First-principles data

Q: What does GGA-PBEsol give for LaLuY2O6 (Pm) (-3% uniaxial strain along [010])?
A: The V/N is 13.7 Å³ per atom.

Task: estimate the GGA-PBE result for VWO4 (Cmmm).
Answer: magnetization M 0.36 μ_B/atom

Q: What does LDA+SOC give for 4H-GeC (P63mc)?
A: The CBM effective mass is 0.35 m0.

Q: What does GGA-PBE give for theta-TaN (P-6m2)?
A: The single-crystal elastic constant C33 is 809.8 GPa, the single-crystal elastic constant C44 is 235.1 GPa, the ν (Hill average) is 0.213, the isotropic aggregate VP is 6.680 km s⁻¹, the transverse elastic wave velocity in the polycrystal is 4.034 km s⁻¹ and the Debye temperature from elastic wave velocities is 598.5 K.

Q: What does GGA-PBEsol give for a freestanding sheet of CoBr2 (remark: without LO-TO splitting)?
A: The highest phonon wavenumber at q = 0 (without LO–TO splitting) is 218 cm-1.

Task: estimate the PET-OMAD-S (machine-learned potential) result for Hf2Zr3N5 (R-3m).
Answer: bulk elastic modulus 253 GPa

Task: estimate the GGA-PBEsol result for a freestanding sheet of TaHfSSe3.
Answer: N(E) within ~0.2 eV of EF 0.330 states/eV per atom

Q: What does LDA give for GaInO3 (R32)?
A: The formation energy is -2.05 eV/atom.

Q: What does GGA-PBEsol give for AlCuPt (F-43m)?
A: The N(E) within ~0.2 eV of EF is 0.407 states/eV per atom and the Fermi velocity averaged over the Fermi surface is 8.968 10⁵ m/s.

Task: estimate the GGA-PBEsol result for Al2CoRu (I4/mmm) (+1% uniaxial strain along [100]) (remark: doubtful).
Answer: N(E) within ~0.2 eV of EF 0.515 states/eV per atom

Q: What does r²SCAN give for MnAuSb (F-43m) (remark: not the ground state; without LO-TO splitting)?
A: The highest phonon wavenumber at q = 0 (without LO–TO splitting) is 136 cm-1.

Task: estimate the GGA-PBE result for W6MoN7 (Cm) (+0.5% uniaxial strain along [010]).
Answer: unit-cell edge length a 7.620 Å, unit cell dimension b 2.882 Å, c lattice constant 13.19 Å, ρ 14.87 g/cm³, average distance from each atom to its closest neighbor 2.179 Å and d_min(N–first shell) 2.148 Å

Q: What does r²SCAN give for a freestanding sheet of ReNbS4?
A: The E_vac − E_CBM is 4.60 eV.

Task: estimate the HSE result for Sc2InAlO6 (P-6m2) (at 16 GPa).
Answer: calculated minimum direct energy gap 5.058 eV

Task: estimate the MACE-MPA-0+D3(BJ) (machine-learned potential) result for SnMg2Se3 (Immm).
Answer: lowest zone-centre optic mode frequency (negative when imaginary) 71.65 cm-1

Task: estimate the GGA-PBE result for Ta2CrC3 (Immm).
Answer: N(E) within ~0.2 eV of EF 0.275 states/eV per atom, spin polarisation near the Fermi level 5.15 % and largest atomic spin magnetic moment 2.353 μ_B

Q: What does GGA-PBE give for GeSi3O8 (P2/m) (-3.6% uniaxial strain along [100])?
A: The V/N is 8.4 Å³ per atom.

Q: What does r²SCAN give for Pb2CuZr (P4/nmm) (on the lattice of ZrCuSn2)?
A: The N(E) within ~0.2 eV of EF is 0.459 states/eV per atom.

Q: What does LDA give for PbSnP2 (R3m) (remark: doubtful: it includes the strain energy of another functional's geometry)?
A: The formation energy is 0.17 eV/atom.

Q: What does LDA give for VCaS3 (P4mm) (spins alternating (100) planes) (remark: doubtful: it includes the strain energy of another functional's geometry)?
A: The ΔE with respect to the FM-initialized state is -316.6 meV per V atom.

Q: What does GGA-PBEsol give for Al10Ni3PtRh (Pm)?
A: The V/N is 15.7 Å³ per atom.

Q: What does LDA+SOC give for Cu5Mo2Ti3 (P3m1)?
A: The calculated band gap is 0.00 eV.

Task: estimate the GGA-PBE result for Sn4Cu3Au (P2/m) (at 4.5 GPa).
Answer: V/N 19.5 Å³ per atom

Q: What does WC give for Ni9Pt2Pd (P4/mmm)?
A: The N(E) within ~0.4 eV of EF is 1.545 states/eV per atom, the spin polarisation near the Fermi level is -56.85 % and the largest atomic spin magnetic moment is 0.755 μ_B.

Q: What does GGA-PBEsol give for GeSi2O6 (C222) (+1.5% uniaxial strain along [010], other dimensions held)?
A: The CBM effective mass is 0.53 m0.

Task: estimate the HSEsol result for a freestanding sheet of TiZrHf2S8.
Answer: E_vac − E_CBM 5.38 eV

Task: estimate the PET-OMat-S (machine-learned potential) result for Mn2CaSb2 (P-3m1).
Answer: V/N 26.7 Å³ per atom

Q: What does GGA-PBEsol give for GaInAs2 (P3m1)?
A: The ρ is 5.457 g/cm³, the average distance from each atom to its closest neighbor is 2.503 Å, the unit-cell edge length a is 4.142 Å, the c lattice constant is 6.849 Å and the mean bond length between the As site and its 4 nearest neighbours is 2.549 Å.

Task: estimate the mBJ result for ZnCd4Se5 (I-4m2) (+1.6% uniaxial strain along [001], other dimensions held).
Answer: calculated band gap 1.94 eV

Task: estimate the r2SCAN+D3(BJ) result for Zr2As3PS12 (Pm) (+0.75% shear strain between [001] and [010]).
Answer: strain energy Es 0.044 meV/atom and σ_shear 0.071 GPa

Q: What does LDA give for a sheet of TiSe2 (on the lattice of SnSe2) (remark: without LO-TO splitting)?
A: The highest phonon wavenumber at q = 0 (without LO–TO splitting) is 235 cm-1.

Task: estimate the GGA-PBE result for PbSi5C4Ge2 (Pmm2).
Answer: formation energy 0.44 eV/atom